1. AgZn$_2$AlTe$_4$ (I$\bar{4}$2m), substitutional Si on the Al site, growth conditions most conducive to defect formation: r²SCAN+rVV10 with HSE06 band edges (remark: further charges may be stable) E$_f$(q = +1, E$_F$ = E$_{VBM}$) -0.28 eV, E$_f$(q = 0, E$_F$ = E$_{VBM}$) 1.25 eV, E$_f$(q = -1, E$_F$ = E$_{VBM}$) 2.75 eV, E$_f$(q = -2, E$_F$ = E$_{VBM}$) 5.30 eV, E$_f$(q = -3, E$_F$ = E$_{VBM}$) 7.86 eV